## rhombohedral BeGeAs2 (space group No. 160), Bi_Ge, 1/7 substitution
DFT (PBEsol) results
average DOS within approximately ±0.4 eV of the Fermi level: 0.126 states/eV per atom

## orthorhombic niobium tantalum titanium silicide (NbTaTi2Si4) (space group No. 47), Ge_Si (site 2 of 2), 1/16 substitution
optB88-vdW results
average DOS within approximately ±0.4 eV of the Fermi level: 0.508 states/eV per atom

## orthorhombic titanium iridium oxide (TiIrO4) (space group No. 65), Cl_O (next to 1 Ir and 2 Ti), 1/16 substitution
vdW-DF results
average DOS within approximately ±0.4 eV of the Fermi level: 0.349 states/eV per atom

## tetragonal potassium nickel selenide (KNi2Se2) (space group No. 139)
DFT (PBEsol) results
average DOS within approximately ±0.4 eV of the Fermi level: 1.039 states/eV per atom